tetragonal CoTa<sub>2</sub> (No. 140), Bi substituting for Ta, 1/16 substitution | BLYP | density of states within about 0.4 eV of the Fermi energy: 0.951 states/eV per atom